{"formula": "AlO", "sg": "Pnnm", "xc": "r2SCAN meta-GGA", "mass density [g/cm³]": 2.47, "energy relative to competing phases [meV atom⁻¹]": 172, "cohesive energy per atom [eV/atom]": 5.80}
{"formula": "LiNbO3-type GeO3Zn", "sg": "R3c", "xc": "HSE06 hybrid DFT", "calculated E_g [eV]": 3.8}